Calculated properties

Calculations on Ba4PdGa4 (space group P42/nmc) with r2SCAN meta-GGA yield a magnitude of e²qQ/h at the Ga site of 12.0 MHz and a highest Ga NQR frequency of 6.07 MHz.

With r2SCAN meta-GGA, we obtain for Sc3Pd2Al9 (space group Immm, no. 71) a L* of 80, an a* of 1, a CIE b* of 3 and a CIELAB chroma of 3.

Calculations on ZnMnTeO6 (space group P-31c, no. 163) with r2SCAN+U yield a magnitude of the Mn spin magnetic moment with spin-orbit coupling of 2.59 μ_B.

Calculations on Y6CuSe3S2 (space group C2/m) with r2SCAN meta-GGA yield a stiffness coefficient c44 of 61.6 GPa, a stiffness coefficient c55 of 59.3 GPa, a stiffness coefficient c66 of 48.6 GPa, a stiffness coefficient c15 of -19.6 GPa, a stiffness coefficient c25 of 20.3 GPa and a stiffness coefficient c35 of -2.0 GPa.

With r2SCAN meta-GGA, we obtain for Ca2Au4ZnSn3 (space group P-4m2) a Drude plasma frequency of 5.06 eV, a root mean square (RMS) electron velocity on the Fermi surface of 7.69 ×10⁵ m/s, an electrical resistivity times electron MFP of 15.6 ×10⁻¹⁶ Ω m², a plasma frequency along the direction where it is lowest of 4.81 eV, a largest principal plasma frequency of 5.18 eV and a ρ_0λ along the best axis of 14.1 ×10⁻¹⁶ Ω m².

With r2SCAN meta-GGA, we obtain for V7Ga3H2 (space group Cmmm) a number of 3d electrons per vanadium atom in filled states of 4.0, a vanadium 3d band centre (filled states only, Fermi level at zero) of -1.73 eV, a number of 4s electrons per gallium atom in filled states of 1.1, a gallium 4s band centre (filled states only, Fermi level at zero) of -7.38 eV, a number of 4p electrons per gallium atom in filled states of 2.6 and a gallium 4p band centre (filled states only, Fermi level at zero) of -3.14 eV.

With HSE06 hybrid DFT, we obtain for NaCaAs (space group Pnma) a computed band gap of 1.79 eV.

With HSE06 hybrid DFT, we obtain for CsK2TiBr6 (space group P1, no. 1) a computed band gap of 2.67 eV.

Calculations on SrRh5As2 (space group Immm, no. 71) with r2SCAN meta-GGA yield a Drude plasma frequency of 3.48 eV, a root mean square (RMS) electron velocity on the Fermi surface of 3.92 ×10⁵ m/s, an electrical resistivity times electron MFP of 17.6 ×10⁻¹⁶ Ω m², a plasma frequency along the direction where it is lowest of 3.08 eV, a largest principal plasma frequency of 3.87 eV and a ρ_0λ along the best axis of 14.8 ×10⁻¹⁶ Ω m².

With r2SCAN meta-GGA, we obtain for Sr2BiZnO5 (space group Cmc21) an average partial charge on strontium by Bader partitioning of 1.59 e, an average partial charge on bismuth by Bader partitioning of 2.10 e, an average partial charge on zinc by Bader partitioning of 1.24 e and an average partial charge on oxygen by Bader partitioning of -1.30 e.

Calculations on Ca6PtSb2 (space group P-62m, no. 189) with r2SCAN+rVV10 yield an average volume per atom of 29.2 Å³ per atom.

Calculations on LaNi9In2 (space group P4/mbm) with r2SCAN meta-GGA yield a computed band gap of 0.00 eV.

With HSE06 hybrid DFT, we obtain for NiGeTaO6 (space group P42nm) a maximum magnitude of the atomic-sphere moment μ(Ni) of 0.94 μ_B.

Calculations on LiAgBr3 (space group Cc, no. 9) with r2SCAN+rVV10 yield a density of states at the Fermi energy of 0.37 per eV per atom.

With r2SCAN+rVV10, we obtain for Nb2MoSe6 (space group C2/m, no. 12) a reflectance at 450 nm of 34 %, a reflectance at 550 nm of 40 %, a reflectance at 633 nm of 40 % and a reflectance at 650 nm of 40 %.

Calculations on 2H-TaSe2 (space group P63/mmc) with r2SCAN+rVV10 yield a largest local spin moment inside an integration sphere of 0.39 μ_B.